Simulation summary

HSE06 predicts that tetragonal NaAlSiO4 (space group I-4) has a calculated least direct gap of 6.80 eV.
r²SCAN gives the (110) surface of Mn7Si2B6 (space group Pmmn) a surface energy of 2.18 J/m².
r2SCAN, against HSE06's band edges predicts that the hydrogen interstitial (H_i) in rhombohedral InAlO3 (space group R-3) has a formation energy of interstitial H⁺ at the valence-band top, from H2 gas of -1.87 eV.
r²SCAN predicts that hexagonal Ba3Pd2 (space group P6_3/mmc) has a shear modulus of 10 GPa and a Young's modulus of 26 GPa.